{"compound": "amorphous SiO₂ with a surface OH density of 4.1 nm⁻²", "system": "C atom (bonded to 3 H and N; one of 6 alike) of intact adsorbed Al(NMe2)3, at a coverage of 0.69/nm²", "method": "r2SCAN ΔSCF on r2SCAN+rVV10 geometries", "remark": "not checked against measurements; one small patch, and a learned potential made the glass; the surface is metastable, as it has a lower form; at best metastable, as a reacted form is lower", "binding-energy shift of the C 1s photoelectron peak relative to C attached to 3 H and one N in gaseous tris(dimethylamino)alane [eV]": -0.07, "initial-state part of the C 1s shift (relative to C bonded to 3 H and N in gaseous Al(NMe2)3) [eV]": 0.72, "final-state (screening) part of the C 1s shift (relative to C bonded to 3 H and N in gaseous Al(NMe2)3) [eV]": -0.79}